crystal	symmetry	functional	theoretical absolute deviation of the optical gap from 3.1 eV [eV]
InSnBr3	Cmcm, #63	derived from G0W0 with the Wannier-Mott model (from r2SCAN)	0.41